First-principles data

crystal; case; functional; remark; result
the reaction NH3* → NH2* + H* on Mo(110) precovered with 1.7 (CH3)3CN per nm²; 1.75 nm² cell; harmonic transition-state theory on r2SCAN+rVV10//rev-vdW-DF2; the same calculation in rev-vdW-DF2 missed its lab check on clean surfaces' barriers; "log10 kf(200 °C) in s⁻¹ 6.6; log10 kf(300 °C) in s⁻¹ 7.6; log10 kf(400 °C) in s⁻¹ 8.2; log₁₀(k_−1/s⁻¹), reverse step, per site with θ = 1 for each reacting adsorbate, T = 300 °C -2.1"
reaction Ru(EtCp)(dmpd)* + O* → Ru(cyclo[C(CH2CH2)CHCHCHCH])(dmpd)* + OH* on Ru(10-11); dmpd: 2,4-dimethylpentadienyl; harmonic transition-state theory on rev-vdW-DF2; this method missed its lab check on barriers; "200 °C forward rate constant per site at unit coverages, log10(k/s⁻¹) -2.4; 300 °C forward rate constant per site at unit coverages, log10(k/s⁻¹) 0.2; 400 °C forward rate constant per site at unit coverages, log10(k/s⁻¹) 2.0; log₁₀(k_−1/s⁻¹), reverse step, per site with θ = 1 for each reacting adsorbate, T = 300 °C -24.6"
reaction Ir(CH2CHCHCH2)(Cp)* + O* → Ir(cyclo[CCHCHCHCH])(CH2CHCHCH2)* + OH* on Ir(111); -; harmonic transition-state theory on RPBE//rev-vdW-DF2; a lower path, on which other bonds change too, may exist; "200 °C forward rate constant per site at unit coverages, log10(k/s⁻¹) 6.6; 300 °C forward rate constant per site at unit coverages, log10(k/s⁻¹) 7.9; 400 °C forward rate constant per site at unit coverages, log10(k/s⁻¹) 8.7; log₁₀(k_−1/s⁻¹), reverse step, per site with θ = 1 for each reacting adsorbate, T = 300 °C -4.7"
reaction Rh(acac)(CO)2* + H* → Rh(CO)2* + Hacac* on Rh(111) precovered with 10.2 H per nm²; 1.57 nm² cell, Hacac: acetylacetone (enol), acac: acetylacetonate; harmonic transition-state theory on r2SCAN+rVV10//rev-vdW-DF2; "the same calculation in rev-vdW-DF2 missed its lab check on clean surfaces' barriers; the barrier may be too low, as DFT didn't follow the whole path; DFT didn't follow the whole path; the slab's lower magnetic state isn't used; may be too fast, as any rise to the separated fragments isn't counted"; "200 °C forward rate constant per site at unit coverages, log10(k/s⁻¹) -6.7; 300 °C forward rate constant per site at unit coverages, log10(k/s⁻¹) -3.3; 400 °C forward rate constant per site at unit coverages, log10(k/s⁻¹) -0.8"